Simulation summary

HSE06 hybrid DFT run on ZrSnSi6C4Ge4 [Amm2] (remark: doubtful: it includes the strain energy of another functional's geometry) finished: formation energy per atom = 0.26 eV/atom
DFT (PBEsol) run on RbNbP2O8 [C2/m] finished: static εr = 11.3